DFT results

MoS2, freestanding sheet, +4.5% biaxial strain in its plane by PET-MAD-S 1.6 (machine-learned potential) => elastic strain energy 56.65 meV/atom, mean normal membrane stress (tension positive) 6.216 N/m
ordered GeS0.5Se0.5 in Pm, +2% biaxial strain in the (001) plane by r2SCAN+rVV10 => elastic strain energy 5.208 meV/atom, mean in-plane stress (negative in compression) 1.753 GPa